DFT results

ZrPtSe3Te (space group Pm), cell parameters taken from HfZrSe3Te / r2SCAN+rVV10 / mean distance to the nearest neighbour: 2.600 Å / mean distance from the Pt site to its 6 nearest neighbours: 2.613 Å
WTa8 (space group I4/mmm), +1.8% [100]/[001] shear strain / DFT-r2SCAN / mean distance to the nearest neighbour: 2.805 Å / shortest distance from Ta to its first shell of neighbours: 2.792 Å / longest distance from Ta to its first shell of neighbours: 3.333 Å
MnP-type nickel monosilicide, +1.8% [001]/[100] shear strain / DFT-r2SCAN / mean distance to the nearest neighbour: 2.264 Å / shortest distance from Ni to its first shell of neighbours: 2.249 Å / longest distance from Ni to its first shell of neighbours: 2.699 Å
Au2Pd2AgNi (space group P3m1), cell parameters taken from NiAgPd2In2 / DFT-PBEsol / mean distance to the nearest neighbour: 2.701 Å / mean distance from the Au site to its 14 nearest neighbours: 2.931 Å
YAu2Zn5 (space group Immm), +1.5% biaxial strain in the (001) plane, other dimensions held / DFT-r2SCAN / mean distance to the nearest neighbour: 2.658 Å / shortest distance from Au to its first shell of neighbours: 2.591 Å / longest distance from Au to its first shell of neighbours: 2.712 Å
ZrS (space group P4/nmm), +2% uniaxial strain along [100], other dimensions held / DFT-r2SCAN / mean distance to the nearest neighbour: 2.643 Å / shortest distance from Zr to its first shell of neighbours: 2.643 Å / longest distance from Zr to its first shell of neighbours: 2.878 Å
Pt9Zr2Mg (space group P4/mmm), ε_biax = +2% in the (110) plane, all other strains zero / DFT-r2SCAN / mean distance to the nearest neighbour: 2.825 Å / shortest distance from Zr to its first shell of neighbours: 2.820 Å / longest distance from Zr to its first shell of neighbours: 2.916 Å
Zr2Se3Te (space group C2/m), +1.5% uniaxial strain along [010], other dimensions held / HSE06+D3 / mean distance to the nearest neighbour: 2.705 Å / shortest distance from Te to its first shell of neighbours: 2.894 Å / longest distance from Te to its first shell of neighbours: 2.912 Å